amorphous In-Zn mixed oxide with a molar In-to-Zn ratio of 2:1, O atom (bonded to 2 In and 2 Zn at 2.00 to 2.09 Å), pristine, quenched model 7; LAK on r²SCAN geometries (remark: such values missed their lab check; a learned potential made the glass); NQCC C_Q for ¹⁷O: -1.91 MHz
amorphous In-Zn mixed oxide with a molar In-to-Zn ratio of 1:2, O atom (neighbours Zn at 1.95 Å (which has 4 O), In at 2.02 Å (5 O), In at 2.04 Å (4 O); 2.39 Å from the defect) at an O vacancy (charge +2; the missing O was bonded to 3 In and 1 Zn; nearest metals In at 2.3 Å, Zn at 2.5 Å, In at 2.7 Å, In at 3.2 Å and In at 3.3 Å); r²SCAN with a full core hole (remark: such values missed their lab check; a learned potential made the glass); O K-edge XAS onset shift vs. the same atom in the defect-free structure: 0.01 eV; O K-edge absorption centroid shift relative to the same atom without the defect: -0.12 eV
Ge(100)-(2×1) with 0.5 ML SH and 0.5 ML H, one of each per dimer, every SH on the same side of the dimer row, reaction S-H* + ZnEt2 → S-ZnEt* + C2H6 (first ligand exchange), 1.28 nm² supercell; transition-state theory on ωB97M-V//r²SCAN+rVV10 with a CCSD(T) cluster correction (remark: r2SCAN+rVV10 missed its lab check on barriers); log10 of the rate constant in s⁻¹ from the adsorbed state at 100 °C: 3.2; log10 of the rate constant in s⁻¹ from the adsorbed state at 200 °C: 5.1; log10 of the rate constant in s⁻¹ from the adsorbed state at 300 °C: 6.4; log10 of the rate constant in s⁻¹ from the adsorbed state at 400 °C: 7.3
fluorinated monoclinic HfO2(001), with 7.6 bridging F per nm², O atom (bonded to C, and to Hf of the surface; one of 2 alike) of intact adsorbed Mo(CO)6, coverage 0.95 per nm²; r²SCAN on r²SCAN+rVV10 geometries (remark: one of several forms of this termination; the surface is metastable, as it has a lower form); ground-state Bader charge of O: -1.18 e; q_Bader(O) with the core hole (hole charge included): -0.72 e; adsorbate Bader electron gain in the core-hole state (overstates charge transfer): 0.08; range of initial-state O 1s core-level shifts among like atoms (max − min): 0.10 eV